Computed values

formula & space group & system & theory & remark & result \\
\hline
monoclinic Na$_{2}$Te$_{2}$O$_{5}$ & C2/c & point defect H$_\text{i}$, in the growth limit that most favours this defect & r2SCAN with HSE06 band edges & further charges may be stable & formation energy with Fermi level at valence band top (charge +1) -1.20 eV; formation energy with Fermi level at valence band top (charge 0) 1.79 eV; formation energy with Fermi level at valence band top (charge -1) 4.75 eV \\
kermesite (Sb$_{2}$OS$_{2}$) & - & point defect S$_\text{O}$, 2i position, fractional coordinates 0.07, 0.91, 0.07 & DD-RSH-CAM & further charges may be stable & transition level above valence band (+4/+2) 0.86 eV; transition level below conduction band (+4/+2) 1.31 eV; transition level above valence band (+2/0) 1.09 eV; transition level below conduction band (+2/0) 1.08 eV \\
Pb$_{0.733}$Ag$_{0.267}$Se & Fm$\bar{3}$m & configurationally random alloy & r2SCAN+rVV10 & - & mixing energy 45.8 meV/atom; interaction parameter 0.468 eV per shared site; net spin moment 0.00 μB/atom; density 8.17 g/cm³; volume above Vegard's law 0.1 % \\
cubic ordered Ba$_{0.25}$Sr$_{0.75}$F$_{2}$ & Pm$\bar{3}$m & point defect Sr$_\text{Ba}$ & r2SCAN with HSE06 band edges & Its formation energy is below zero at every Fermi level, so either the crystal takes up this defect in bulk, or a competing phase that would limit it isn't listed & unpaired electrons (charge +1) 1; unpaired electrons (charge 0) 0.00 \\
monoclinic Ag$_{2}$CdSnTe$_{3}$S(11$\bar{1}$) slab & Cm & outermost layer Te, subsurface Sn, from the bulk band edges & HSE06 & - & ionization energy 5.34 eV \\
MoC$_{0.733}$P$_{0.267}$ & P$\bar{6}$m2 & configurationally random alloy & r2SCAN & - & mean nearest neighbour distances (Mo–C) 2.24 Å; mean nearest neighbour distances (Mo–P) 2.36 Å \\
diamond cubic Si & Fd$\bar{3}$m & In$_\text{Si}$-Se$_\text{Si}$ complex & HSE06 & - & binding energy (positive if they attract) (In_Si(-1) + Se_Si(+2) → In_Si–Se_Si(+1)) 1.59 eV; binding energy (positive if they attract) (In_Si(-1) + Se_Si(+1) → In_Si–Se_Si(0)) 1.19 eV \\
monoclinic C$_{4}$H$_{7}$LiO$_{2}$ & P2$_{1}$/c & - & r2SCAN+rVV10 & - & exfoliation energy 8.7 meV/Å²; exfoliation energy 7 meV/atom; layer ionisation energy 6.41 eV; layer electron affinity 0.73 eV; layer thickness between outermost nuclei 10.89 Å \\
monoclinic Fe$_{2}$VSe$_{4}$ & Cm & - & r2SCAN+rVV10 & - & exfoliation energy 18.7 meV/Å²; exfoliation energy 61 meV/atom; layer states at Fermi level 0.44 per eV per atom; layer step in vacuum level 0.10 eV; layer thickness between outermost nuclei 3.74 Å \\
Zn2SnO4 & Cmmm & interstitial H & DD-RSH-CAM & - & transition level above valence band (+1/0) 3.70 eV; transition level below conduction band (+1/0) 0.01 eV \\
monoclinic Ba$_{3}$SnP$_{3}$ & P2$_{1}$/c & point defect C$_\text{P}$, Wyckoff 4e, x = 0.17, y = 0.13, z = 0.43 & r2SCAN+rVV10 with HSE06 band edges & - & unpaired electrons (charge +1) 0.00; unpaired electrons (charge 0) 1; unpaired electrons (charge -1) 0.00 \\
monoclinic Na$_{2}$BeSiO$_{4}$ & P2$_{1}$/c & point defect V$_\text{O}$, 4e site at (0.06, 0.24, 0.38), most favorable growth conditions for the defect & r2SCAN with HSE06 band edges & further charges may be stable & formation energy with Fermi level at valence band top (charge +2) -4.79 eV; formation energy with Fermi level at valence band top (charge +1) -2.02 eV; formation energy with Fermi level at valence band top (charge 0) 1.05 eV \\
orthorhombic Zr$_{2}$Ga$_{3}$ & Fdd2 & isolated Al impurity & r2SCAN & it replaces Ga; with a chemical potential of -0.53 eV for the replaced atom & heat of solution from its element -0.50 eV \\
monoclinic BaTi$_{2}$O$_{5}$(010) slab & C2/m & outermost layer BaTi$_{2}$O$_{5}$, subsurface BaTi$_{2}$O$_{5}$, from the bulk band edges & r2SCAN & - & ionization energy 5.40 eV \\
MgCd3O4 & Pmmm & F on O's site, site 1e at 0 0.5 0, in the growth that favours it most & r2SCAN with HSE06 band edges & further charges may be stable; Its formation energy is below zero at every Fermi level, so either the crystal takes up this defect in bulk, or a competing phase that would limit it isn't listed & formation energy with Fermi level in mid gap -0.92 eV \\
monoclinic NiTeSe & Cm & - & r2SCAN+rVV10 & - & exfoliation energy 32.9 meV/Å²; exfoliation energy 128 meV/atom; layer states at Fermi level 0.57 per eV per atom; layer step in vacuum level 0.87 eV; layer thickness between outermost nuclei 2.63 Å \\